Simulation summary

ScFeGe in P-62m
functional: PBEsol
300 K current-weighted mean free path of conduction electrons: 0.88 nm
absolute value of the transport spin polarization: 0.0 %

CaMn2Ge2 in I4/mmm
functional: PBEsol
300 K current-weighted mean free path of conduction electrons: 3.5 nm
absolute value of the transport spin polarization: 0.0 %

Mn2FeB2 in P4/mbm
functional: PBEsol
300 K current-weighted mean free path of conduction electrons: 3.2 nm
net majority-spin polarisation of the electric current: -2 %

EuAg4In8 in I4/mmm
functional: PBEsol
300 K current-weighted mean free path of conduction electrons: 7.7 nm
absolute value of the transport spin polarization: 0.0 %

anti-ThCr2Si2-type Gd2BiO2
functional: PBEsol
300 K current-weighted mean free path of conduction electrons: 5.1 nm
absolute value of the transport spin polarization: 0.0 %

MnPd6Sb in P4/mmm
functional: PBEsol
300 K current-weighted mean free path of conduction electrons: 8.6 nm
absolute value of the transport spin polarization: 0.0 %

NiAs-type chromium monoantimonide
functional: PBEsol
300 K current-weighted mean free path of conduction electrons: 12 nm
absolute value of the transport spin polarization: 0.0 %

Fe3Ni20B6 in Fm-3m
functional: PBEsol
300 K current-weighted mean free path of conduction electrons: 10 nm
net majority-spin polarisation of the electric current: 53 %

Co5Ni4 in I4/mmm
functional: PBEsol
300 K current-weighted mean free path of conduction electrons: 69 nm
net majority-spin polarisation of the electric current: 95 %

MgMnPt6 in P4/mmm
functional: PBEsol
300 K current-weighted mean free path of conduction electrons: 7.8 nm
net majority-spin polarisation of the electric current: 7 %

A15 elemental iron in Pm-3n
functional: PBEsol
300 K current-weighted mean free path of conduction electrons: 6.6 nm
net majority-spin polarisation of the electric current: -17 %

fct iron platinum
functional: PBEsol
300 K current-weighted mean free path of conduction electrons: 35 nm
net majority-spin polarisation of the electric current: 78 %

Co3Ru in P-6m2
functional: PBEsol
300 K current-weighted mean free path of conduction electrons: 5.1 nm
absolute value of the transport spin polarization: 0.0 %

MnCo8 in I4/mmm
functional: PBEsol
300 K current-weighted mean free path of conduction electrons: 18 nm
net majority-spin polarisation of the electric current: 84 %

FeRu4Al3 in P4/mmm
functional: PBEsol
300 K current-weighted mean free path of conduction electrons: 10 nm
absolute value of the transport spin polarization: 0.0 %